r2SCAN meta-GGA run on MgAl2Te4 (space group I-4) finished: calculated electronic band gap = 2.67 eV
r²SCANh run on Ba8Nb15SbO48 (space group Cm, #8) finished: calculated electronic band gap = 3.57 eV
r²SCAN+rVV10 run on BiSc4Te3 (space group P63/mmc, #194) finished: calculated electronic band gap = 0.00 eV
HSE06 hybrid DFT run on Bi15ScNb16O64 (space group P1) finished: calculated electronic band gap = 3.82 eV
HSE06 hybrid DFT run on Ca2TiO4 (space group Fd-3m) finished: calculated electronic band gap = 5.69 eV
DD-r²SCANH with spin-orbit coupling run on sulvanite-type copper tantalum selenide finished: calculated electronic band gap = 2.60 eV [experimental value: band gap = 2.35 eV (sulvanite)]
r²SCAN+rVV10 run on KPrCdTe3 (space group Cmcm, #63) (remark: 4f levels left out) finished: calculated electronic band gap = 1.69 eV
r2SCAN meta-GGA run on Ti3NbAl2C2 (space group P3m1, #156) finished: calculated electronic band gap = 0.00 eV